DFT results

We ran r2SCAN on substitutional Ru on the Fe site (13-fold site) in Fe4Co2SnSi (space group #115) (1 in every 16 substituted) and found that its substitution energy E_sub is -0.49 eV.
When MgVO3 (space group #63) is calculated with r2SCAN, the heat of formation is -2.86 eV atom⁻¹.
When Ga3Al3P2As4 (space group #6) is calculated with SCAN, the calculated widest DOS gap near the Fermi level EF is 1.552 eV and the calculated energy gap between occupied and unoccupied states is 1.552 eV.
When the (100) surface of Pb2HfRuO6 (space group I4/m) (5.6 Å film) is calculated with PBEsol, the valence band maximum below the vacuum level is 4.59 eV.
When NbIr3 (space group #194) is calculated with r2SCAN, the elastic stiffness coefficient c33 is 679.5 GPa, the elastic stiffness coefficient c44 is 173.1 GPa, the Poisson's ratio (Voigt–Reuss–Hill average) is 0.252, the aggregate compressional wave velocity VP is 5.684 km s⁻¹, the transverse sound velocity vt of the polycrystalline aggregate is 3.272 km s⁻¹ and the ΘD (elastic) is 440.3 K.
When the (110) surface of La8AgCu2 (space group C2/m) (5.0 Å film) is calculated with r2SCAN, the D(E) averaged from about 0.2 eV below to about 0.2 eV above EF is 1.647 states/eV per atom.
We ran HISS on a (11-20)-oriented SrLaZn2Si2 surface (space group #164) (4.2 Å thick layer) and found that its calculated band gap Eg is 0.00 eV.
We ran r2SCAN on Mg substituting for Zn in ZnGa2O4 (space group Imma) (1 in 4) and found that its a-axis lattice constant is 5.810 Å, its cell length b is 5.927 Å, its c-axis lattice parameter is 8.307 Å, its ⟨d⟩ from the doped site to its 6 NNs is 2.047 Å and its volumetric strain based on volume per atom is -0.395 %.
When a neutral vacancy on the Al sublattice in Y3NiCu2Al3 (space group #157) (27-atom supercell) is calculated with PBEsol+DMFT, the largest long-lived d-shell local moment in the paramagnetic state is 0.055 μB and the largest instantaneous d-electron local moment is 0.990 μB.
We ran r2SCAN on a (001)-oriented Ba3CaMg surface (space group #63) (9.3 Å thick layer) and found that its D(E) averaged from about 0.2 eV below to about 0.2 eV above EF is 1.536 states/eV per atom.
When a (10-10)-oriented FeCo2 surface (space group #164) (10.2 Å thick layer) is calculated with PBEsol+DMFT, the calculated band gap Eg is 0.00 eV.
When a neutral Ca interstitial in Ca2Pt4Ga3Al (space group #115) (relative to the pure elements, supercell of 30 atoms) is calculated with HSE06 (remark: doubtful: it includes the strain energy of another functional's geometry), the defect formation energy is 3.30 eV.
When Ga substituting for Mg in MgBi2O6 (space group P42/mnm) (1 in 4) is calculated with PBEsol+D3, the calculated energy gap between occupied and unoccupied states is 0.000 eV.
We ran GW (G0W0@r2SCAN) on Pb4MgTe3Se2 (space group #107) and found that its calculated band gap Eg is 1.16 eV.
When a neutral vacancy on the Y sublattice (next to 3 S and 3 Se) in Y8PtSe3S4 (space group #166) (64-atom supercell) is calculated with rMS-RPBEl, the D(E) averaged from about 0.4 eV below to about 0.4 eV above EF is 0.424 states/eV per atom.
When ZnSb2 (space group #14) is calculated with HSE06, the shortest interatomic distance is 2.624 Å.